{"compound": "TiInB", "space_group": "Cmcm", "method": "r²SCAN", "net magnetization [μB/atom]": 0.0}
{"compound": "triclinic Sn₈Zn₁₆AuSi₈P₃₁", "space_group": "#1", "method": "r²SCAN", "bulk modulus B [GPa]": 80}
{"compound": "CoCrO3", "space_group": "R3c", "system": "(01-12) surface", "method": "r²SCAN", "surface energy γ [J/m²]": 1.6}
{"compound": "orthorhombic nickel platinum silicide (NiPtSi₂)", "space_group": "#31", "method": "r²SCAN", "shear modulus G [GPa]": 82, "Young's modulus [GPa]": 215}
{"compound": "orthorhombic ordered In₀.₂₅Al₀.₇₅Sb", "space_group": "#31", "method": "r²SCAN+rVV10", "E_form [eV/atom]": -0.2}
{"compound": "orthorhombic Ca-Pt-Ga compound CaPtGa₄", "space_group": "#63", "method": "r²SCAN", "net magnetization [μB/atom]": 0.0}
{"compound": "tetragonal titanium molybdenum nitride (Ti₉MoN₁₀)", "space_group": "#83", "system": "(001) surface plane", "method": "RPBE", "ΔE_CO* (RPBE) [eV]": -1.47}
{"compound": "Zr5CN4", "space_group": "R-3m", "method": "r²SCAN", "E_form [eV/atom]": -1.8}